Simulation summary

When CuMgP [Pnma, orthorhombic] is calculated with DFT-r2SCAN, the formation enthalpy is -0.51 eV/atom.

When Al4NiY [Cmcm, orthorhombic] is calculated with DFT-r2SCAN, the density is 4.15 g/cm^3, the energy above the lowest-energy combination of other phases is -3 meV/atom, the atomisation energy per atom is 4.44 eV/atom and the Fermi-level density of states is 0.32 per eV per atom.